Computed values

USiO4 (space group I41/amd); Boltzmann equation in r²SCAN+U (remark: without scattering by spins); minimum over directions of the lattice thermal conductivity κ_l at 600 K from Boltzmann transport using r2SCAN with a Hubbard U correction 6.56 W/(m K); average lattice thermal conductivity at 600 K (r2SCAN+U) 7.00 W/(m K)